| formula | case | functional | remark | result |
|---|---|---|---|---|
| O_ad on NiAl(100) (Al termination) | weakest-bound of 7 O_ads per cell (10.6 nm⁻²), lowest-energy site, the rest coadsorbed | rev-vdW-DF2 | the layer reconstructs the surface, and other reconstructions may be lower; metastable, as a structure with a displaced host atom lies lower | frozen-host frequency of the lowest-lying of the three vibrational modes of the oxygen atom 279 1/cm; second lowest of the three O normal-mode frequencies in a rigid host 470 1/cm; ν_max(O) (highest of 3 modes, fixed host) 562 1/cm |
| single O atom inserted into amorphous Ru₅₀Zr₅₀ | one amorphous cell, energetically most favourable site, Zr 2.08 Å, Zr 2.08 Å, Zr 2.15 Å, Zr 2.40 Å, Zr 2.47 Å nearby | DFT-r2SCAN | a learned potential made the glass | O vib. freq. (lowest of 3, fixed host) 215 1/cm; middle of the three O normal-mode frequencies in a rigid host 457 1/cm; oxygen vibrational wavenumber in the fixed host (highest of three modes) 526 1/cm |